Simulation summary

formula; method; internuclear separation of the reacting Rh–H bond in the first reactant [Å]; Mayer bond index for the Rh-H bond that reacts in the first reactant; Hirshfeld partial charge on the Rh atom of the first reactant [e]
homogeneous gas reaction RhH(PF₃)₄ + NH₂ → Rh(PF₃)₄ + NH₃ (abstraction route); ωB97X-D3(BJ); 1.59; 0.77; -0.02